LiNO2 [Amm2]
functional: HSE06
remark: doubtful: it relaxed to a cell whose proportions differ from the given one's by over 8%
V/N: 13.1 Å³ per atom